DFT results

[DD-PBE0 on r²SCAN geometries] amorphous La2O3 with one added Ni atom, charge 0 e, most stable site in each amorphous cell, cell-averaged (remark: not checked against measurements; a learned potential made the glass; charge or spin leaves the guest in some cells; the glass settled further in some cells): E_sol (ref. free Ni atom) = -2.67 eV
[r²SCAN-D4/SMD//B3LYP-D4] HF-mediated cleavage, with H3PO4, of the Si–N bond in the SiO_xN_y cluster Si(OSiH3)(NH2)2–NHSiH3 in aqueous solution, reactants plus 3 explicit H2O, preformed etchant complex conc. 1 M, associative mechanism (remark: this method missed its lab check): free energy of the Si–F bond-forming transition state TS1 relative to the isolated reactants at 25 °C = -4.2 kJ mol⁻¹, Gibbs free energy of the first intermediate (adduct) relative to the separated reactants at 25 °C = -56.6 kJ mol⁻¹, G_rel of intermediate 2 (adduct, 25 °C, reference: reactants at infinite separation) = -78.3 kJ mol⁻¹, free-energy change at 25 °C on going from the isolated reactants to the third transition state (formation of the Si-O bond) = -41.2 kJ mol⁻¹, relative free energy ΔG of the adduct INT3 at 25 °C with the separated reactants as reference = -73.7 kJ mol⁻¹, G(TS4) − G(separated reactants) at 25 °C (TS4 involving 2 H transfers) = -70.9 kJ mol⁻¹
[ωB97X-D3(BJ)] gaseous WH2(CH3S)Cp: magnitude of the dipole moment = 3.42 D
[PBEsol ΔSCF on HSE06 geometries] amorphous HfO2/amorphous SiO2 heterostructure, O atom (bonded to 1 H at 1.01 Å, 1 Si at 1.65 Å and 1 Hf at 2.24 Å; bonded to the added H; 0.2 Å into the amorphous HfO2 from the interface) at interstitial H (charge +1; 0.1 Å into the amorphous SiO2 from the interface) in a stack (remark: atoms' shifts narrowly missed their lab check; one small model of the interface): O 1s binding energy shift relative to the average inside the defect-free amorphous HfO2 = 2.47 eV, initial-state (IS) core-level shift ΔEIS of O 1s, with the mean binding energy inside the defect-free amorphous HfO2 taken as zero = 1.24 eV, O 1s final-state shift, referenced to the mean peak position in the interior of the pristine amorphous HfO2 = 1.23 eV
[rev-vdW-DF2] solid Ga2(C9H14N2)2(Me)2 (C9H14N2 has SMILES CC(C)(C)[N-]Cc1ccc[n-]1), molecular solid, C2/c, 4 f.u. per primitive cell, assumed isostructural with the aluminum analogue: ρ_calc = 1.484 g/cm3, length of the unique-axis lattice vector = 15.078 Å
[harmonic transition-state theory on rev-vdW-DF2] dissociation of adsorbed N2H4 into 2 adsorbed NH2 on Mo(110) with 1.1 preadsorbed C6H6 per nm², surface cell area 1.75 nm² (remark: this method missed its lab check on clean surfaces' barriers): decadic logarithm of the forward rate coefficient in s⁻¹ at 200 °C = 9.8, decadic logarithm of the forward rate coefficient in s⁻¹ at 300 °C = 10.5, decadic logarithm of the forward rate coefficient in s⁻¹ at 400 °C = 10.9, common logarithm of the rate constant of the back reaction in s⁻¹ per site, at 300 °C and unit coverages = -14.4
[PBEsol on HSE06 geometries] 4H-SiC, Ga substitutional on Si next to a H interstitial, 4H polytype, charge -1, spin 1/2, on the quasi-cubic site of Si, about Cs symmetry, nucleus: H with 3 Si at 1.95 to 2.00 Å and 3 C at 2.07 to 2.11 Å, part of the defect and with the most spin (remark: this charge is never the stable one): isotropic ¹H HFCC a_iso = 878 MHz, ¹H anisotropic hyperfine constant b (A∥ = a + 2b) = 0.43 MHz, spin density integrated over the atom's Voronoi cell = 0.420 electrons
[DD-r²SCAN] cubic AlAs, Zn substitutional on Al, global-minimum configuration found for each charge state (remark: not checked against measurements): charge-state -1 relaxation volume, Fermi level pinned to the valence band edge = 0.5 Å^3, defect relaxation volume in charge state -1 at EF = E_CBM = 3.4 Å^3, change in formation energy per unit tensile biaxial strain in the (001) plane for charge state -1 with the Fermi level at the valence band maximum = -2 meV/%, first derivative of the defect formation energy with respect to tensile strain, [110] uniaxial stress, q = -1, Fermi level pinned at the top of the valence band = -1 meV/%
[PBEsol at r²SCAN's lattice] cubic Y2O3 [Ia-3], Si on Y's site next to a vacancy of O, charge +2, C1 symmetry, local vibrational mode: the 2nd highest of 4 (remark: its lab check passed, but had no case like this): harmonic vibrational wavenumber = 753 cm-1
[PBEsol on HSE06 geometries] sapphire (Al2O3), Ga substitutional on Al next to a Ge substitutional on Al, charge 0, spin 1/2, about C3 symmetry, nucleus: O with 4 Al at 1.84 to 1.99 Å, 4.19 Å from the atom with the most spin, mean of 3 alike (remark: this charge is never the stable one): isotropic ¹⁷O hyperfine constant A_iso = -7.04 MHz, axial component of the ¹⁷O hyperfine tensor, (A∥ − A_iso)/2 = -0.89 MHz, eQV_zz/h at the ¹⁷O nucleus = 2.06 MHz, spin density integrated over the atom's Voronoi cell = 0.006 electrons
[r2SCAN meta-GGA] amorphous phase of In-Ga-Zn-O with 1:4:1 cation stoichiometry, 12 In atoms, melt-quench model no. 7, without defects (remark: not checked against measurements; a learned potential made the glass): standard deviation of per-atom In 1s binding-energy shifts in the initial-state approximation = 0.35 eV, lowest In 1s binding energy relative to the mean over In atoms (initial state) = -0.44 eV, largest positive deviation of the initial-state In 1s core-electron binding energy (CEBE) from its mean over the atoms = 0.67 eV
[r2SCAN meta-GGA] amorphous phase of In-Ga-Zn-O with 1:3:6 cation stoichiometry, O atom (bonded to 1 Ga and 3 Zn; 3.64 Å from the defect) at interstitial H (charge -1; as a hydroxyl; nearest metals Ga at 2.3 Å, Zn at 2.3 Å, Zn at 2.6 Å, Zn at 2.7 Å and Zn at 2.8 Å) (remark: not checked against measurements; a learned potential made the glass; metals trap two of the electrons, and in HSE06 such forms are almost never as stable as charge +1; without the cell's charged background, about 0.2 eV higher per unit of positive charge; with the core hole its sign may differ): O 1s binding energy shift in the initial-state approximation, relative to the O mean in the pristine film = 0.24 eV, initial-state chemical shift of the O 1s XPS binding energy from the same atom's defect-free value = -0.04 eV
[LAK on r²SCAN geometries] a-In-Zn-O (cation ratio In:Zn = 5:1), O atom (bonded to 4 In; to 3 In without the defect; 2.79 Å from the defect) at interstitial H (charge -1; as H on metal; nearest metals In at 1.9 Å, In at 2.0 Å, Zn at 2.7 Å, In at 3.2 Å and In at 3.4 Å) (remark: such values missed their lab check; a learned potential made the glass; usually not the lowest form at this charge): ¹⁷O quadrupole coupling constant (C_Q) = -3.06 MHz
[r²SCAN+rVV10] clean AlN(10-10), reaction GeH4(g) → GeH3* + H* (dissociative adsorption; GeH3 goes to the Al atom and H to the N atom) at two top atoms that face each other across a trough (bare Al and bare N), 1.23 nm² cell: r(Ge-Al), bond formed, in the product geometry = 2.55 Å, r(H-N), bond formed, in the product geometry = 1.02 Å
[HSE06 hybrid DFT] V_O defect in the interface region of a-Y2O3 on a-SiO2, a-SiO2 side, 1.3 Å from interface 1, local coordination 2 Si + 1 Y, Fermi level at the valence band maximum of a-Y2O3, O2 molecule reference (remark: one site in one model; not checked against measurements): ΔHf (q = 0) = 5.63 eV
[r2SCAN meta-GGA] a-Ga-Zn-O (cation ratio Ga:Zn = 1:1), Ga atom (bonded to 4 O; 2.61 Å from the defect) at interstitial H (charge -1; as H on metal; nearest metals Zn at 1.7 Å, Zn at 1.7 Å, Ga at 2.6 Å, Ga at 3.0 Å and Zn at 3.4 Å) (remark: such values missed their lab check; a learned potential made the glass; the structure isn't a minimum in HSE06; usually not the lowest form at this charge): ⁷¹Ga quadrupolar coupling constant C_Q = 9.6 MHz, EFG tensor asymmetry = 0.55